Calculated properties

GW (G0W0 from r2SCAN) predicts that NaScRuH6 (F-43m, #216) has a calculated Eg (direct) of 3.819 eV.

r²SCAN predicts that SrYCuSe3 (Cmcm, #63) has a calculated Eg (direct) of 1.570 eV.

DFT-LDA gives CsHgInBr6 (P312, #149) (constrained to the CsHgInCl6 lattice) a calculated Eg (direct) of 2.415 eV.

r2SCAN+SOC gives InSnF5 (Immm, #71) (+1.5% (001) biaxial strain) a calculated Eg (direct) of 3.340 eV.